KZnAs (P6̄m2)
functional: r2SCAN
density: 3.76 g/cm³
energy above competing phases: 9 meV/atom
cohesive energy: 2.33 eV/atom

α-AgSbS₂ (C2/c)
functional: r2SCAN+rVV10
density: 5.25 g/cm³
energy above competing phases: -4 meV/atom
cohesive energy: 3.29 eV/atom
experimental value: density 5.25 g/cm³ (miargyrite, specific gravity of mineral)

LiTiSi₂O₆ (C2/c)
functional: r2SCAN
density: 3.23 g/cm³
energy above competing phases: 1 meV/atom
cohesive energy: 6.24 eV/atom

TaWMo (Fmm2)
functional: r2SCAN
density: 15.55 g/cm³
energy above competing phases: 83 meV/atom
cohesive energy: 7.26 eV/atom
states at Fermi level: 0.45 per eV per atom

Mg₃Zr₅ (R3̄m), spin-unpolarized
functional: r2SCAN
density: 4.86 g/cm³
cohesive energy: 4.09 eV/atom
states at Fermi level: 1.014 per eV per atom

SrMg₂Zn₃ (P6/mmm)
functional: r2SCAN
density: 4.33 g/cm³
energy above competing phases: 40 meV/atom
cohesive energy: 1.76 eV/atom
states at Fermi level: 0.41 per eV per atom

Ba3Pt2Zn2As4 (C2/m)
functional: r2SCAN
density: 7.61 g/cm³
energy above competing phases: 107 meV/atom
cohesive energy: 3.80 eV/atom
states at Fermi level: 0.21 per eV per atom

wurtzite MgTe (P63mc)
functional: r2SCAN+rVV10
density: 3.77 g/cm³
energy above competing phases: -494 meV/atom
cohesive energy: 3.18 eV/atom
experimental value: density 3.85 g/cm³ (wurtzite); MgTe (phase not stated): cohesive energy 571 kJ/mol, or 2.96 eV per atom (heats of formation)

Gd₄Te₇ (P4̄2m)
functional: r2SCAN
density: 7.42 g/cm³
energy above competing phases: 28 meV/atom
cohesive energy: 4.39 eV/atom
states at Fermi level: 0.13 per eV per atom

Cd₅SeS₄ (R3m)
functional: r2SCAN
density: 4.91 g/cm³
energy above competing phases: 7 meV/atom
cohesive energy: 2.76 eV/atom

SmPd₂Ga₃ (P6/mmm)
functional: r2SCAN
density: 9.01 g/cm³
energy above competing phases: 11 meV/atom
states at Fermi level: 0.34 per eV per atom

Sr2La2MgTi3O12 (P1)
functional: r2SCAN+rVV10
density: 5.65 g/cm³
energy above competing phases: 16 meV/atom
cohesive energy: 6.72 eV/atom

Hf3B4 (Immm)
functional: r2SCAN
density: 11.83 g/cm³
energy above competing phases: 10 meV/atom
states at Fermi level: 0.24 per eV per atom

Ba₃SrNb₂O₉ (P6₃/m)
functional: r2SCAN
density: 5.56 g/cm³
energy above competing phases: -28 meV/atom
cohesive energy: 6.27 eV/atom

Ga₂Ge₂Se₅ (Pna2₁)
functional: r2SCAN
density: 4.77 g/cm³
energy above competing phases: 22 meV/atom
cohesive energy: 3.37 eV/atom

PbNb₂O₆ (C2/c)
functional: r2SCAN+rVV10
density: 6.94 g/cm³
energy above competing phases: -25 meV/atom
cohesive energy: 6.40 eV/atom
experimental value: PbNb2O6 (phase not stated): density 6.6 g/cm³ (298 K)

tetradymite-type Sb₂Te₂Se
functional: optB88-vdW
density: 6.05 g/cm³
energy above competing phases: -11 meV/atom
states at Fermi level: 0.00 per eV per atom

SbTe₂S₆ (C2/m)
functional: vdW-DF-cx
density: 4.40 g/cm³
energy above competing phases: 61 meV/atom
states at Fermi level: 0.37 per eV per atom

PrInO₃ (Pnma)
functional: r2SCAN+rVV10
density: 7.34 g/cm³
energy above competing phases: -38 meV/atom

Rb2Ag2Zn (R-3m)
functional: r2SCAN
density: 3.69 g/cm³
energy above competing phases: 29 meV/atom
cohesive energy: 1.73 eV/atom
states at Fermi level: 0.46 per eV per atom

2H-AgCoO₂ (P6₃/mmc)
functional: r2SCAN+U
density: 7.57 g/cm³
energy above competing phases: -84 meV/atom

V4W3Al (Pmmm)
functional: r2SCAN
density: 11.30 g/cm³
energy above competing phases: 51 meV/atom
cohesive energy: 5.90 eV/atom
states at Fermi level: 0.62 per eV per atom

NaFe₂Mo₂O₈(OH)·H₂O (Cm)
functional: r2SCAN
density: 3.95 g/cm³
energy above competing phases: 28 meV/atom
cohesive energy: 4.90 eV/atom

La₃Ir₂O (C2/c)
functional: r2SCAN
density: 9.51 g/cm³
energy above competing phases: 104 meV/atom
cohesive energy: 6.29 eV/atom
states at Fermi level: 0.42 per eV per atom